Computed values

ScNi₄Ir (space group F4̄3m, #216); r²SCAN; Curie temp. 374 K; molecular-field ordering temperature 461 K; Weiss temperature θW 460 K; magnon bandwidth 678 meV
SrCoZn (space group Imma, #74); r²SCAN; magnetic polarization J 0.23 T; spin polarization P at the Fermi energy 12 %
MgPtGa₅ (space group P4/mmm, #123); r²SCAN; distance between the nearest platinum and gallium atoms 2.60 angstrom; shortest Ga–Ga distance 2.75 angstrom; distance between the nearest magnesium and gallium atoms 2.84 angstrom
LuZrSb (space group I4/mmm, #139); r²SCAN; modulus of rigidity 42.6 GPa; E-modulus 110 GPa; ν 0.29; density 8.81 g/cm3; bulk modulus 85.8 GPa; elastic anisotropy (universal index) 0.64
CuPt₂RhO₆ (space group Cmmm, #65); r2SCAN+U; D(EF) with spin-orbit interaction 0.37 per eV per atom
TlPF6 (space group R-3); r2SCAN + spin-orbit coupling; energy separation of the spin-split valence bands 0.00 meV; VB spin-splitting coefficient α 0.00 eV Å; spin-orbit-induced spin splitting in the conduction band 0.00 meV; k-linear conduction-band spin-splitting coefficient 0.00 eV Å
Ba₂AlSiP (space group P2₁/m, #11); HSE06; calculated Eg^dir 0.90 eV; calculated E_gap with SO coupling 0.64 eV
Cs₂NaCrBr₆ (space group P3̄m1, #164); r2SCAN+U+rVV10; energy above the ground-state hull 6 meV atom⁻¹; density 4.20 g/cm3
VSb₂O₅ (space group Pnma, #62); r2SCAN+U; magnetization M 0.00 μB/atom
NiGaSb (space group F4̄3m, #216); r²SCAN; distance between the nearest nickel and gallium atoms 2.58 angstrom; distance between the nearest nickel and antimony atoms 2.58 angstrom
ZrMn₂ (space group R3̄m, #166); r²SCAN; Drude plasma energy ħΩ_p 3.27 eV; rms Fermi velocity ⟨v_F²⟩^(1/2) 2.92 ×10⁵ m/s; ρ0 × λ 14.5 ×10⁻¹⁶ Ω m²; minimum plasma frequency 3.27 eV; maximum Drude plasma frequency 3.28 eV; resistivity–mean free path product along the best axis 14.3 ×10⁻¹⁶ Ω m²
La₃Sn (space group Pm3̄m, #221); r²SCAN; incompressibility 41 GPa